DFT results

An O atom (bonded to 1 In and 2 Ga; 2.86 Å from the defect) at an O vacancy with one H 2.5 Å away (charge -1; as H on metal; the missing O was bonded to 2 In, 1 Ga and 1 Zn; the metals nearest to the vacant site are In at 1.6 Å, Ga at 1.7 Å, Zn at 2.3 Å, In at 2.6 Å and In at 3.5 Å) in amorphous 2:3:1 indium-gallium-zinc oxide was studied in HSE06 on r2SCAN geometries (remark: such values missed their lab check; a learned potential made the glass; metals trap two of the electrons, and in HSE06 such forms are almost never as stable as charge +1), where its ¹⁷O quadrupole coupling C_Q (eQV_zz/h) equals 4.99 MHz. The reaction Hf(acac)2* + F* + Hacac(g) → Hf(acac)3* + HF(g) at a top Hf atom (originally bonded to 6 F) on HfF4(-111) surface (simulation cell with a 1.78 nm² cross-section parallel to the surface) was studied in HSE06-D3(BJ)//r2SCAN+rVV10 (remark: not checked against measurements; a state may be metastable), where its reaction energy of ligand uptake equals 0.58 eV.